With GGA-PBEsol, we obtain for Hg3SSeTe (Imm2, No. 44) a density of states within about 0.2 eV of the Fermi level of 0.450 states/eV per atom. With GGA-PBE, we obtain for MnFe7B4 (Amm2, No. 38) (under 2.5 GPa) a density of states within about 0.4 eV of the Fermi level of 0.869 states/eV per atom, a spin polarisation near the Fermi level of -3.44 % and a largest spin moment on one atom of 1.823 μB. Calculations on RuNi3Si4 (Pm, No. 6) with GGA-PBE yield a volume of 12.6 Å³/atom. Calculations on Pd6Ge2Si (P-6, No. 174) with SCAN yield an energy of formation of -0.65 eV/atom. Calculations on Ga6P3As2Sb (P3m1, No. 156) with PET-OMAD-S (machine-learned potential) yield an energy of formation of -0.29 eV/atom. Calculations on SnHf2O6 (C222, No. 21) with MACE-MPA-0 (machine-learned potential) yield a lowest optical phonon at the zone centre (negative if imaginary) of -42.51 cm⁻¹. Calculations on lead monoxide (Pmn21, No. 31) with SevenNet-0+D3(BJ) (machine-learned potential) yield an energy of formation of -1.16 eV/atom. Experiment gives PbO (β (yellow)) a formation enthalpy of -51.94 kcal/mol (298 K). With LDA, we obtain for ZrAl5C6 (C2/m) (+4.5% shear strain between [010] and [001]) a density of states within about 0.4 eV of the Fermi level of 0.519 states/eV per atom.